First-principles data

* MgAg2Ga5 [Pbam]: DFT (r2SCAN) lightness (L*) 92, CIELAB red-green coordinate a* 0.00, b* coordinate in CIELAB colour space 0.00, metric chroma C*_ab 0.00
* Bi₃Te₂Se [P3̄m1, No. 164]: r2SCAN+rVV10 lightness (L*) 85, CIELAB red-green coordinate a* -1, b* coordinate in CIELAB colour space -5, metric chroma C*_ab 5
* YBi₂O₄Te [P4/mmm, No. 123]: DFT (r2SCAN) lightness (L*) 44, CIELAB red-green coordinate a* 3, b* coordinate in CIELAB colour space -14, metric chroma C*_ab 14
* LaRhGa₂ [Cmcm, No. 63]: DFT (r2SCAN) lightness (L*) 78, CIELAB red-green coordinate a* 1, b* coordinate in CIELAB colour space 2, metric chroma C*_ab 3
* HfNbB₄ [Immm, No. 71]: DFT (r2SCAN) lightness (L*) 78, CIELAB red-green coordinate a* 3, b* coordinate in CIELAB colour space 9, metric chroma C*_ab 10
* Sr2Rh4PdSb3 [P-4m2]: DFT (r2SCAN) lightness (L*) 77, CIELAB red-green coordinate a* -2, b* coordinate in CIELAB colour space 4, metric chroma C*_ab 5
* ordered SnSe₀.₈S₀.₂ [I4/mmm, No. 139]: r2SCAN+rVV10 lightness (L*) 83, CIELAB red-green coordinate a* 0.00, b* coordinate in CIELAB colour space -4, metric chroma C*_ab 4
* Sr₂Pd₄Zn₃Ge [P4̄m2, No. 115]: DFT (r2SCAN) lightness (L*) 83, CIELAB red-green coordinate a* 0.00, b* coordinate in CIELAB colour space 7, metric chroma C*_ab 7
* MgHf₂In₃ [Cmmm, No. 65]: DFT (r2SCAN) lightness (L*) 78, CIELAB red-green coordinate a* 0.00, b* coordinate in CIELAB colour space -4, metric chroma C*_ab 4
* TiNbWZn [P4mm, No. 99]: DFT (r2SCAN) lightness (L*) 79, CIELAB red-green coordinate a* 2, b* coordinate in CIELAB colour space 1, metric chroma C*_ab 2
* Ca₂Au₃ [Cmcm, No. 63]: DFT (r2SCAN) lightness (L*) 76, CIELAB red-green coordinate a* -5, b* coordinate in CIELAB colour space 9, metric chroma C*_ab 10
* Y₂RhSb [Amm2, No. 38]: DFT (r2SCAN) lightness (L*) 75, CIELAB red-green coordinate a* -1, b* coordinate in CIELAB colour space -2, metric chroma C*_ab 3
* BaPd₄B [P6/mmm, No. 191]: DFT (r2SCAN) lightness (L*) 75, CIELAB red-green coordinate a* -3, b* coordinate in CIELAB colour space 0.00, metric chroma C*_ab 3
* Pd₃Pt₄In [C2/m, No. 12]: DFT (r2SCAN) lightness (L*) 86, CIELAB red-green coordinate a* 1, b* coordinate in CIELAB colour space 5, metric chroma C*_ab 5
* Sr₂Ag₆Al₃ [R3̄c, No. 167]: DFT (r2SCAN) lightness (L*) 83, CIELAB red-green coordinate a* -2, b* coordinate in CIELAB colour space 10, metric chroma C*_ab 10
* YMg₂Sn₂ [Cmcm, No. 63]: DFT (r2SCAN) lightness (L*) 83, CIELAB red-green coordinate a* 0.00, b* coordinate in CIELAB colour space 0.00, metric chroma C*_ab 0.00